Computed values

Compound & Space group & System & Method & Formation energy [eV per atom] & measured \\
\hline
CsSnSb & Pnma & - & r2SCAN+rVV10 & -0.41 & - \\
BrIn & Fm-3m, cubic & - & optB86b-vdW & -0.65 & BrIn (Cmcm): formation enthalpy -41.9 kcal/mol (298 K) \\
AsNbRu & F-43m, cubic & - & r2SCAN meta-GGA & -0.60 & - \\
CuMg2O3 & C2/m & - & r2SCAN meta-GGA & -2.20 & - \\
AcBa$_2$O$_6$Sb & R-3, rhombohedral & - & r2SCAN+rVV10 & -2.88 & - \\
Na2MgSnTe4 & I-4 & - & r2SCAN+rVV10 & -0.74 & - \\
ZnSi2C4 & R-3m & - & r2SCAN meta-GGA & 0.79 & - \\
GeSc$_2$Te & P-6m2, hexagonal & - & r2SCAN+rVV10 & -1.12 & - \\
AgCl$_3$Pb & R3c, rhombohedral & - & r2SCAN+rVV10 & -1.10 & - \\
KTeO2F & P21/m & - & r2SCAN meta-GGA & -1.72 & - \\
Cu$_2$Ge$_2$Li$_5$ & P-3m1, trigonal & - & r2SCAN+rVV10 & -0.31 & - \\
Ga$_2$Se$_4$Zn & Pmm2, orthorhombic & - & r2SCAN meta-GGA & -0.72 & - \\
Cr3GeC & Cmcm & no spin & r2SCAN meta-GGA & 0.12 & - \\
AcIS & P4/nmm, tetragonal & - & vdW-DF-cx & -2.02 & - \\
AlP$_3$Th$_4$ & Pm-3m, cubic & - & r2SCAN meta-GGA & -1.29 & - \\
β-BLuO$_3$ & - & - & HSE06 hybrid DFT & -3.20 & - \\